Computed values

1. V2TaAsS6 (Cm): PBE+D3(BJ) average Ta-site bond length (3 nearest neighbors) 2.432 Å